First-principles data

Calculations on orthorhombic TaMo2 in Cmcm, orthorhombic with EAM (force field) yield a softest optical mode frequency at q = 0 (negative if unstable) of 94.97 cm⁻¹.

With PET-OMAD-S (machine-learned potential), we obtain for hexagonal TiTaSi2 in P-6m2, hexagonal a softest optical mode frequency at q = 0 (negative if unstable) of 145.4 cm⁻¹.

With PBEsol, we obtain for rhombohedral Ga4AlP5 in R3m, rhombohedral a softest optical mode frequency at q = 0 (negative if unstable) of 58.12 cm⁻¹.

Calculations on WMoN2 in P3m1 with PET-OMat-S (machine-learned potential) yield a softest optical mode frequency at q = 0 (negative if unstable) of 83.35 cm⁻¹.

Calculations on rhombohedral Li4MgHg2Ge in R3m, rhombohedral with PET-MAD-S 1.6 (machine-learned potential) yield a softest optical mode frequency at q = 0 (negative if unstable) of 43.42 cm⁻¹.

Calculations on orthorhombic Ta2VW3 in Cmmm, orthorhombic with PET-MAD-S 1.6 (machine-learned potential) yield a softest optical mode frequency at q = 0 (negative if unstable) of 51.30 cm⁻¹.

Calculations on tetragonal Rb2ClI in P4/mmm, tetragonal with PET-OMat-S+D3(BJ) (machine-learned potential) yield a softest optical mode frequency at q = 0 (negative if unstable) of 44.34 cm⁻¹.

Calculations on orthorhombic RuNiSi2 in Pmn21, orthorhombic with MACE-MPA-0 (machine-learned potential) yield a softest optical mode frequency at q = 0 (negative if unstable) of 126.9 cm⁻¹.

With SevenNet-0+D3(BJ) (machine-learned potential), we obtain for Ga3AlAs2Sb2 in P3m1 a softest optical mode frequency at q = 0 (negative if unstable) of 31.32 cm⁻¹.

With PBE, we obtain for rhombohedral Al2AsSb in R3m, rhombohedral a softest optical mode frequency at q = 0 (negative if unstable) of 59.88 cm⁻¹.

With MACE-MPA-0 (machine-learned potential), we obtain for orthorhombic CoCu3 in Cmcm, orthorhombic a softest optical mode frequency at q = 0 (negative if unstable) of 109.7 cm⁻¹.

Calculations on trigonal AuCuSb2 in P-3m1, trigonal with PET-OMat-S (machine-learned potential) yield a softest optical mode frequency at q = 0 (negative if unstable) of 65.06 cm⁻¹.

Calculations on orthorhombic Fe3Co2Ni in Cmmm, orthorhombic with EAM (force field) (remark: doubtful: it relaxed to a cell whose proportions differ from the given one's by over 8%) yield a softest optical mode frequency at q = 0 (negative if unstable) of 62.60 cm⁻¹.

Calculations on PtCuAl4 in R-3m with PET-MAD-S 1.6 (machine-learned potential) yield a softest optical mode frequency at q = 0 (negative if unstable) of 96.10 cm⁻¹.

Calculations on monoclinic TiVCo2Si2 in P21/m, monoclinic with MACE-MPA-0 (machine-learned potential) yield a softest optical mode frequency at q = 0 (negative if unstable) of 118.0 cm⁻¹.

With PBE, we obtain for monoclinic CdHg2ZnS4 in Cm, monoclinic a softest optical mode frequency at q = 0 (negative if unstable) of 23.55 cm⁻¹.

With SevenNet-l3i5 (machine-learned potential), we obtain for NiCdZnSn in P3m1 a softest optical mode frequency at q = 0 (negative if unstable) of 82.46 cm⁻¹.

Calculations on trigonal TiWC in P3m1, trigonal with PBE yield a softest optical mode frequency at q = 0 (negative if unstable) of 178.5 cm⁻¹.

Calculations on trigonal SnGe2SeTe2 in P3m1, trigonal with PET-OMAD-S (machine-learned potential) yield a softest optical mode frequency at q = 0 (negative if unstable) of 15.35 cm⁻¹.

Calculations on orthorhombic Ag2CuAl2 in Immm, orthorhombic with PBE yield a softest optical mode frequency at q = 0 (negative if unstable) of 73.50 cm⁻¹.

Calculations on trigonal Ti2VCN2 in P3m1, trigonal with SevenNet-l3i5 (machine-learned potential) yield a softest optical mode frequency at q = 0 (negative if unstable) of 158.1 cm⁻¹.

With PBE, we obtain for In6PSb5 in P-3m1 a softest optical mode frequency at q = 0 (negative if unstable) of 29.63 cm⁻¹.

Calculations on Hf4CN in Cmmm with PBE yield a softest optical mode frequency at q = 0 (negative if unstable) of 44.94 cm⁻¹.

Calculations on Ce2NAs in R-3m with PET-OMat-S (machine-learned potential) yield a softest optical mode frequency at q = 0 (negative if unstable) of 99.57 cm⁻¹.